DFT results

| formula | space group | functional | V/N [Å3/atom] |
|---|---|---|---|
| Ag2In | Pnma | PET-MAD-S 1.6 (machine-learned potential) | 19.0 |
| Nb5W4Al | P4/mmm | r²SCAN | 16.8 |
| palladium platinum boride Pd$_2$PtB$_2$ | C2, No. 5 | r²SCAN | 12.2 |
| Ni$_3$Co$_4$Al intermetallic | P4/mmm, No. 123 | GGA-PBEsol | 10.7 |
| WPtNi$_2$ intermetallic | I$\bar{4}$m2, No. 119 | r²SCAN | 12.9 |
| IrIBr$_2$ | C2, No. 5 | r²SCAN+rVV10 | 28.8 |
| tantalum niobium carbide TaNbC$_2$ | P4/nmm, No. 129 | MACE-MPA-0 (machine-learned potential) | 11.3 |
| RhPtGe | F-43m | PET-OMat-S (machine-learned potential) | 16.3 |
| Hf2MoPtSi2 | Pmn21 | PET-MAD-S 1.6 (machine-learned potential) | 16.3 |
| WMo2SSe5 | Cm | r²SCAN+rVV10 | 20.3 |
| Sc$_4$CBi$_2$ | I4/mmm, No. 139 | r²SCAN | 21.9 |
| Co2NiB | I-4 | GGA-PBEsol | 9.0 |